Computed values

When the Si–H bond of Si(GeH3)3–H, a SiGe cluster model, cleaved by OH⁻ with N(CH3)4⁺ in water (3 more waters included explicitly, 1 mol dm⁻³ etchant with its components already associated, proceeds associatively) is calculated with r²SCAN-D4/SMD//B3LYP-D4 (remark: this method missed its lab check; the change with temperature is unreliable), the log10 of the reaction rate per bond in 1/s from the Eyring equation at 80 °C with the preassociated etchant complex at 1 M is 0.4. We ran r²SCAN on a Si vacancy with added H near the interface of SiO2 on 4H-SiC(11-20) (d = 2.3 Å into 4H-SiC from interface 1) (remark: one site in one model; the defect moves or rebonds away from this site; not checked against measurements) and found that its binding energy of H relative to a free H atom (positive if bound), charge state -1 before and after binding is 4.09 eV. We ran r²SCAN on cleavage along a (10-10) plane doped with V at Ta sites in TaN [P-6m2] (WC-type, 1/4 V per primitive surface cell (2.95 per nm²), neutral, cleavage plane between layers spaced 1.70 Å, one side N-terminated, the other Ta-terminated) (remark: not checked against measurements; r2SCAN probably overstates the clean faces' magnetism; the clean faces are a reconstruction, which may need heat to form) and found that its E_seg per V atom (bulk → relaxed cleavage surface, negative values weaken cohesion) is 0.26 eV, its relative change in relaxed cleavage energy compared with the pristine crystal is 2.9 % and its relaxed work of separation W_sep (both surfaces combined) is 4.29 J/m^2. When NH3-assisted hydrolysis of the Si–N bond in the silicon nitride cluster model Si(NHSiH3)(OH)2-NHSiH3 in aqueous solution (3 additional explicit H₂O, etchant at 1 mol L⁻¹, associative reaction path) is calculated with PBE0-D3(BJ)/SMD//B3LYP-D4 (remark: this method missed its lab check; the change with temperature is unreliable; ωB97M-V's Si-N barriers are far below those from measured etch rates), the log10 of the pseudo-first-order Eyring rate constant per bond in s⁻¹ at 80 °C and 1 mol/L etchant is 1.9. We ran transition-state theory on r²SCAN+rVV10 on the reaction N-SiI3* + NH3 → N-SiI2(NH2)* + HI (co-reactant's ligand exchange; following N-H* + SiI4 → N-SiI3* + HI; the grafted Si is bonded to one NH of the surface) on (0001) surface of β-Si3N4 covered with NH2 (6.0 nm⁻²) and NH (6.0 nm⁻²) (in-plane supercell area of 1.50 nm²) (remark: this method missed its lab check on barriers) and found that its log10 of the reaction rate per free site (s⁻¹) from the gas phase at 1 Torr and 100 °C is -0.9, its log10 of the reaction rate per free site (s⁻¹) from the gas phase at 1 Torr and 200 °C is -0.4, its log10 of the reaction rate per free site (s⁻¹) from the gas phase at 1 Torr and 300 °C is -0.1, its log10 of the reaction rate per free site (s⁻¹) from the gas phase at 1 Torr and 400 °C is 0.1, its log10(k_f/s⁻¹) at 100 °C starting from the adsorbed pre-reaction complex is 5.3 and its log10(k_f/s⁻¹) at 200 °C starting from the adsorbed pre-reaction complex is 6.9. We ran transition-state theory with Eckart tunneling on PW6B95-D3(BJ)//ωB97X-D3(BJ) on SiCl3CH2CH3 + Zn(C2H5)2 → SiCl2(CH2CH3)2 + Zn(C2H5)Cl (gas-phase ligand exchange) (remark: not checked against measurements) and found that its log10 of the high-pressure-limit rate constant (cm³ molecule⁻¹ s⁻¹) at 100 °C is -28.4, its log10 of the high-pressure-limit rate constant (cm³ molecule⁻¹ s⁻¹) at 200 °C is -25.9, its log10 of the high-pressure-limit rate constant (cm³ molecule⁻¹ s⁻¹) at 300 °C is -24.2 and its log10 of the high-pressure-limit rate constant (cm³ molecule⁻¹ s⁻¹) at 400 °C is -23.0. We ran PBEsol on HSE06 geometries on the v_{Al}–Ca_{Al} center in sapphire (Al2O3) (charge -3, spin 1/2, about C1 symmetry, nucleus: Al with 6 O at 1.82 to 1.97 Å, 3.86 Å from the atom with the most spin) (remark: the isotropic part lacks core polarization) and found that its ²⁷Al isotropic hyperfine coupling constant is 14.1 MHz and its ²⁷Al anisotropic hyperfine constant b (A∥ = a + 2b) is 3.99 MHz. When one HCl molecule in amorphous phase of GeS2 (bottleneck geometry for a single cell: centre to nearest atom of the empty glass 2.56 Å, shortest guest–glass separation H···S 1.97 Å) is calculated with r²SCAN+rVV10 (remark: not checked against measurements; a learned potential made the glass; for the intact gas, which may also react with the glass), the permeation barrier (highest point on the lowest-barrier path through the glass, relative to the free gas) is 0.58 eV, the diffusion barrier (highest point on the lowest-barrier path through the glass, relative to the lowest-energy site) is 1.03 eV and the change in the permeation barrier due to zero-point motion is 0.04 eV. We ran optB88-vdW on rev-vdW-DF2 geometries on an ordered monolayer of the carboxylic acid C8H8O2 (R-COOH → RCOO* + H*, R = benzyl, H* on a surface anion) on unmodified AlN (10-10) surface (remark: this kind of calculation missed its lab check) and found that its grafting density giving the lowest per-molecule energy (of 2.59, 3.24 and 4.32) is 3.24 molecules/nm². We ran rev-vdW-DF2 on gaseous ErC14H19O, the monomer of Er2(OtBu)2(C5H5)4 (derived from the crystal (space group P21/c, 2 formula units per primitive cell)) and found that its molecular dipole moment is 0.21 D and its lowest harmonic frequency ω_min is 4 cm^-1. When Zn_{i} in alpha-Ga2O3 (charge state +2, free-carrier scattering neglected, defect concentration 1 × 10²⁰ cm⁻³, directionally averaged) is calculated with PBEsol (partly with r²SCAN force constants) + T-matrix and Boltzmann transport (remark: the same calculation in r2SCAN missed its lab check on dopants that give free carriers; the defect's scattering is probably a little low), the lattice contribution to thermal conductivity at 300 K including boundary scattering with L_b = 20 nm is 4.86 W m-1 K-1, the lattice contribution to thermal conductivity at 300 K including boundary scattering with L_b = 100 nm is 7.02 W m-1 K-1 and the lattice contribution to thermal conductivity at 300 K including boundary scattering with L_b = 1000 nm is 10.1 W m-1 K-1. We ran PBEsol ΔSCF on r²SCAN+rVV10 geometries on a surface O atom (bonded to H and Ge, and to Zn of the adsorbate; 0.1 Å below the adsorbate-free surface's top heavy atom) beside the adsorbed product of the step O-H* + ZnEt2 → O-ZnEt* + C2H6 on (2×1)-reconstructed Ge(100) surface with one Ge–OH and one Ge–H per dimer, all Ge–OH on the same side of the row (areal coverage of 0.78 per square nanometer) (remark: its lab check passed, but had no case like this; the product may have lower forms) and found that its O 1s binding energy (referenced to the vacuum level of the adsorbate-free surface, calibrated to one measured line) is 536.56 eV.